Simulation summary

crystal, symmetry, system, functional, remark, net spin moment of the cell [μB], largest spin moment on one atom [μB]
trigonal CrLi₂O₂F, No. 164, "Zn_{Li}, 1 of 8 replaced", LDA+U, not the ground state, 13, 3.256